Computed values

## Lu₂Cu₂O₅ [Pna2₁]
r2SCAN meta-GGA results
spontaneous polarisation: 0.3 μC/cm²
switching barrier upper bound: 17.4 meV/atom
polar well depth upper bound: 17.4 meV/atom
non-polar reference's energy above the crystal: 17.4 meV/atom

## doubly ordered perovskite NaYNiWO₆
r2SCAN+U results
spontaneous polarisation: 19.6 μC/cm²
switching barrier upper bound: 34.9 meV/atom
polar well depth upper bound: 34.9 meV/atom
ideal switching field upper bound: 38.9 MV/cm
non-polar reference's energy above the crystal: 34.9 meV/atom